Calculated properties

Compound & System & Theory & Remark & ⁶⁹Ga A-tensor eigenvalue of least magnitude [MHz] & Intermediate-magnitude principal value of the ⁶⁹Ga hyperfine tensor [MHz] & ⁶⁹Ga A-tensor eigenvalue of largest magnitude [MHz] \\
\hline
gallium nitride & complex of B incorporated on the Ga sublattice and Mn incorporated on the Ga sublattice (B_{Ga}–Mn_{Ga}), charge 0, spin 2, about C1 symmetry, nucleus: Ga with 4 N at 1.95 to 1.96 Å, 3.18 Å from the atom with the most spin & HSE & the isotropic part lacks core polarization & 11.9 & 12.6 & 14.4 \\